* Mo3Mg2BaO12 (R-3c), gap: HSE06, wavelength: 325, thickness: 500: r2SCAN+U with independent particles and HSE06's gap, at 325 nm refractive index at 325 nm, if that lies below the direct gap 1.96, birefringence at 325 nm, if that lies below the direct gap 0.023